Simulation summary

aluminium nitride, technetium dopant on an aluminum site, charge -1, spin 5/2, about C3v symmetry, nucleus: Tc with 4 N at 2.14 to 2.15 Å, part of the defect and with the most spin by PBEsol on HSE06 geometries (remark: transition-metal guests' couplings missed their lab check; the orbital term is left out, and may be large) -> a_iso for technetium-99 -153 MHz, technetium-99 anisotropic hyperfine coupling b (A∥ = a + 2b) -0.03 MHz